Q: What does r2SCAN meta-GGA give for Ga_Al (site 8 of 15) in orthorhombic Co4Al13 [No. 58] (1 in every 78 substituted)?
A: The substitution energy E_sub is 0.36 eV.

Q: What does r²SCAN+rVV10 give for Si substituting for Al (site 1 of 3) in AgAl5 [P-3m1] (1 in 20)?
A: The substitution energy E_sub is 0.58 eV.

Task: estimate the HSE06 hybrid DFT result for Cl_Br in rhombohedral RbZn2BO3Br2 [No. 155] (1 in every 8 substituted) (remark: doubtful: it includes the strain energy of another functional's geometry).
Answer: substitution energy E_sub -0.34 eV

Q: What does SevenNet-l3i5 (machine-learned potential) give for O_N (site 3 of 7) in rhombohedral Y2Sc3In2N7 [No. 160] (1 in every 21 substituted)?
A: The substitution energy E_sub is -2.90 eV.

Task: estimate the MACE-MPA-0 (machine-learned potential) result for Re substituting for Mo in ZrWMo2S8 [P-6m2] (1 in 6) (remark: doubtful: it includes the strain energy of another functional's geometry).
Answer: substitution energy E_sub 1.26 eV

Task: estimate the BEEF-vdW result for O_N (4-fold site) in beta-NaN3 (1 in every 39 substituted) (remark: doubtful: it includes the strain energy of another functional's geometry).
Answer: substitution energy E_sub 0.92 eV

Task: estimate the r²SCAN+rVV10 result for F_O (2-fold site) in trigonal Ba5Cr5O14 [No. 164] (1 in every 14 substituted) (remark: not the ground state).
Answer: substitution energy E_sub -0.79 eV

Q: What does PET-OMat-S (machine-learned potential) give for Cr_Nb in tetragonal TiNb2Mo3 [No. 123] (1 in every 8 substituted)?
A: The substitution energy E_sub is 0.56 eV.

Q: What does optB86b-vdW give for S_Se in cubic KAg3ZrSe4 [No. 215] (1 in every 16 substituted) (remark: doubtful: it includes the strain energy of another functional's geometry)?
A: The substitution energy E_sub is -0.44 eV.

Task: estimate the rev-vdW-DF2 result for La_Y (site 2 of 4) in orthorhombic Y4CuSn8 [No. 25] (1 in every 8 substituted) (remark: doubtful: it includes the strain energy of another functional's geometry).
Answer: substitution energy E_sub -0.04 eV

Q: What does rev-vdW-DF2 give for Cd substituting for In in Y2Sc3InN6 [Pmmm] (1 in 4) (remark: doubtful: it includes the strain energy of another functional's geometry)?
A: The substitution energy E_sub is 0.97 eV.

Q: What does vdW-DF-cx give for Ag substituting for Ca in CaScAuSe3 [P21/m] (1 in 4) (remark: doubtful: it includes the strain energy of another functional's geometry)?
A: The substitution energy E_sub is 4.48 eV.

Task: estimate the BLYP result for Mg_Ru in orthorhombic RuB2 [No. 59] (1 in every 8 substituted) (remark: doubtful: it includes the strain energy of another functional's geometry).
Answer: substitution energy E_sub 1.71 eV

Q: What does HSE06 hybrid DFT give for Sb substituting for Sn in ScAgSn [P63mc] (1 in 12)?
A: The substitution energy E_sub is -0.01 eV.

Task: estimate the HSE06 hybrid DFT result for Sn substituting for Si in Ba2SiSe4 [P21/m] (1 in 4).
Answer: substitution energy E_sub 0.86 eV

Task: estimate the HSE06 hybrid DFT result for Cd substituting for In in InSeS [P21/c] (1 in 8) (remark: doubtful: it includes the strain energy of another functional's geometry).
Answer: substitution energy E_sub 1.40 eV

Task: estimate the HSE06 hybrid DFT result for Sn_Co (6-fold site) in cubic Hf4Co7Ge6 [No. 229] (1 in every 14 substituted) (remark: doubtful: it includes the strain energy of another functional's geometry).
Answer: substitution energy E_sub 3.94 eV

Q: What does HSE06 hybrid DFT give for Mg_Cu in CuMoO4-III [No. 2] (1 in every 4 substituted) (remark: not the ground state; doubtful: it includes the strain energy of another functional's geometry)?
A: The substitution energy E_sub is -4.50 eV.

Task: estimate the HSE06 hybrid DFT result for Rh_Al in sodalite-type Ca4Al6O13 (1 in every 12 substituted) (remark: doubtful: it includes the strain energy of another functional's geometry).
Answer: substitution energy E_sub 8.14 eV

Q: What does DFT (PBEsol) give for Mg_Mo in rhombohedral MoAl5 [No. 167] (1 in every 8 substituted)?
A: The substitution energy E_sub is 2.52 eV.

Q: What does r2SCAN meta-GGA give for Zr substituting for Y (next to 12 Si) in Y2RhSi3 [P63/mmc] (1 in 8)?
A: The substitution energy E_sub is 0.60 eV.

Task: estimate the rVV10 result for Te_As (6-fold site) in monoclinic As2Se3 [No. 12] (1 in every 12 substituted) (remark: doubtful).
Answer: substitution energy E_sub 0.81 eV

Task: estimate the MACE-MPA-0 (machine-learned potential) result for Te substituting for Sb (site 2 of 2) in La4Sb3Bi [I4/mmm] (1 in 12).
Answer: substitution energy E_sub -1.12 eV

Q: What does SevenNet-0 (machine-learned potential) give for Au_Pt (site 1 of 4) in monoclinic CoPt4Ni3Si8 [No. 6] (1 in every 8 substituted)?
A: The substitution energy E_sub is 1.49 eV.

Q: What does r²SCAN+rVV10 give for As_Ge (site 2 of 7) in orthorhombic SnGe6 [No. 44] (1 in every 24 substituted) (remark: doubtful: it includes the strain energy of another functional's geometry)?
A: The substitution energy E_sub is 0.61 eV.

Q: What does OFR2 give for Ga_Sn (site 2 of 2) in orthorhombic SnSi2Ge3 [No. 25] (1 in every 8 substituted) (remark: doubtful: it includes the strain energy of another functional's geometry)?
A: The substitution energy E_sub is -0.18 eV.

Q: What does optB88-vdW give for Cu_Ni in YbNiSb half-Heusler (1 in every 8 substituted) (remark: doubtful: it includes the strain energy of another functional's geometry)?
A: The substitution energy E_sub is -0.19 eV.

Task: estimate the DFT (PBEsol) result for Cd substituting for Sn in La3NiSn [P63/mmc] (1 in 6).
Answer: substitution energy E_sub 1.11 eV

Task: estimate the r²SCAN+rVV10 result for Pb_Ni in fluorite-type NiSi2 (1 in every 16 substituted).
Answer: substitution energy E_sub 6.79 eV

Q: What does r2SCAN meta-GGA give for Ru_Fe in tetragonal Fe2B [No. 140] (1 in every 16 substituted) (remark: doubtful)?
A: The substitution energy E_sub is 0.29 eV.

Task: estimate the r²SCAN+rVV10 result for Mn_Cd (site 1 of 2) in rhombohedral Mg2BeCdS4 [No. 160] (1 in every 6 substituted) (remark: doubtful: it includes the strain energy of another functional's geometry).
Answer: substitution energy E_sub -0.80 eV

Task: estimate the rVV10 result for Cu substituting for Hf in HfSe3 [P21/m] (1 in 8).
Answer: substitution energy E_sub 4.78 eV